Computed values

Al(CH<sub>3</sub>)F(a) → Al(CH<sub>3</sub>)(a) + F(a) on the Al-terminated (100) face of NiAl was studied in rev-vdW-DF2, where its d<sub>TS</sub>(Al-F), breaking bond equals 2.92 angstrom, its transition-state imaginary-mode wavenumber with immobile slab atoms, sign dropped equals 77 1/cm and its ZPVE correction to the forward barrier height equals -0.02 eV.